Calculated properties

Task: estimate the HISS result for the (11-20) surface plane of CsRbZn2P2 (space group P-3m1, no. 164) (4.1 Å film).
Answer: ionisation energy 3.19 eV

Q: What does WC give for the (010) surface plane of BaMg2S3 (space group Immm, no. 71) (7.7 Å film)?
A: The ionisation energy is 4.16 eV.

Q: What does HISS give for the (100) surface plane of ordered AlAs0.6Sb0.4 (space group Imm2, no. 44) (8.3 Å film)?
A: The ionisation energy is 5.88 eV.

Q: What does r2SCAN+rVV10 give for a two-dimensional structure of PtTe2 (space group P6_3mc, no. 186) (1 layer)?
A: The ionisation energy is 4.92 eV.

Q: What does r2SCAN meta-GGA give for the (010) surface plane of TlHfS2F (space group P2_1/m, no. 11) (3.6 Å film)?
A: The ionisation energy is 6.45 eV.

Q: What does GGA-PBEsol give for the (11-20) surface plane of YCuSe2 (space group P3m1, no. 156) (8.1 Å film)?
A: The ionisation energy is 4.67 eV.

Task: estimate the r2SCAN+rVV10 result for a two-dimensional structure of In4Ga2Te3Se3 (space group Cm, no. 8) (2 layers) (remark: doubtful).
Answer: ionisation energy 5.24 eV

Q: What does GGA-PBEsol give for the (11-20) surface plane of In4P2AsSb (space group P3m1, no. 156) (8.6 Å film)?
A: The ionisation energy is 5.05 eV.

Task: estimate the HSE06 hybrid DFT result for the (010) surface plane of AgCd2GaSe4 (space group Cm, no. 8) (4.2 Å film).
Answer: ionisation energy 6.23 eV

Q: What does HSE06 hybrid DFT give for the (100) surface plane of LaRhGeO (space group P4/nmm, no. 129) (4.1 Å film) (remark: doubtful: the k-points may have missed a band edge, or a crossing of bands)?
A: The ionisation energy is 4.43 eV.

Task: estimate the GGA-PBEsol result for the (100) surface plane of Cs2SCl4Br2 (space group I4/mmm, no. 139) (11.1 Å film).
Answer: ionisation energy 6.44 eV

Q: What does HSEsol give for the (100) surface plane of ZnO (space group Pbca, no. 61) (8.2 Å film)?
A: The ionisation energy is 6.54 eV.
As measured, ZnO (P63mc) has an ionisation energy of 8 eV (approximate).

Task: estimate the GGA-PBEsol result for the (010) surface of TlInF3 (space group C2/m) (4.4 Å film).
Answer: ionisation energy 6.60 eV

Task: estimate the GGA-PBEsol result for the (11-20) surface plane of Mg2Zn3Se4Te (space group R3m, no. 160) (6.2 Å film).
Answer: ionisation energy 5.74 eV

Q: What does HSE06 hybrid DFT give for the (11-20) surface plane of CsLiTlBi (space group R3m, no. 160) (4.9 Å film)?
A: The ionisation energy is 3.56 eV.

Q: What does HSE06 hybrid DFT give for the (11-20) surface plane of LaNiSb (space group P6_3/mmc, no. 194) (6.5 Å film) (remark: doubtful: this k-mesh is coarse for a metal)?
A: The ionisation energy is 3.74 eV.

Task: estimate the GGA-PBEsol result for the (001) surface plane of LiPoO2Br (space group P2_1/m, no. 11) (14.4 Å film).
Answer: ionisation energy 5.84 eV

Task: estimate the DFT-LDA result for the (100) surface of Al2PAs (space group Pmn21) (7.9 Å film).
Answer: ionisation energy 5.84 eV

Task: estimate the HLE17 result for the (11-20) surface plane of In4AlP4Sb (space group Cm, no. 8) (8.4 Å film).
Answer: ionisation energy 6.13 eV

Q: What does LDA+SOC give for the (100) surface of Ga5P3As2 (space group Imm2) (7.8 Å film)?
A: The ionisation energy is 5.39 eV.

Task: estimate the r2SCAN meta-GGA result for the (001) surface of RbAuBr4 (space group P21/c) (4.4 Å film).
Answer: ionisation energy 6.79 eV

Task: estimate the r2SCAN+rVV10 result for the (10-10) surface of NaTl2CrCl6 (space group P-3m1) (11.9 Å film).
Answer: ionisation energy 6.60 eV

Q: What does r2SCAN meta-GGA give for a (110) film of Cs2In2As2S (about 12 Å thick (on the ordered crystal's own axes))?
A: The ionisation energy is 3.53 eV.

Q: What does r2SCAN meta-GGA give for the (001) surface plane of Rb2PdH2 (space group I4/mmm, no. 139) (19.0 Å film)?
A: The ionisation energy is 1.86 eV.

Q: What does HSE06 hybrid DFT give for the (100) surface of PbSn4S5 (space group I4) (9.1 Å film)?
A: The ionisation energy is 4.95 eV.

Task: estimate the HSE06 hybrid DFT result for the (110) surface plane of Sr2RuH6 (space group Fm-3m, no. 225) (10.6 Å film).
Answer: ionisation energy 4.71 eV

Task: estimate the HSEsol result for a sheet of NpSeO5.
Answer: ionisation energy 7.95 eV

Q: What does r2SCAN+D3(BJ)-ATM give for the (010) surface plane of Ga2AlAsSe3 (space group Cm, no. 8) (5.8 Å film) (remark: doubtful: the cell's symmetry or starting geometry may have kept it from a lower structure)?
A: The ionisation energy is 5.16 eV.

Task: estimate the TASK result for the (100) surface plane of Y2Sc2AlN5 (space group C2/m, no. 12) (14.1 Å film).
Answer: ionisation energy 1.84 eV

Task: estimate the r2SCAN+D3(BJ) result for a sheet of Bi2Sb4Se3Te6 (space group Cm) (2 layers) (remark: doubtful).
Answer: ionisation energy 5.11 eV

Q: What does GGA-PBEsol give for the (001) surface plane of LaAl3O6 (space group C2/c, no. 15) (8.2 Å film)?
A: The ionisation energy is 6.03 eV.

Task: estimate the r2SCAN meta-GGA result for the (100) surface plane of SrCoRuGe2 (space group I-4m2, no. 119) (8.2 Å film).
Answer: ionisation energy 4.12 eV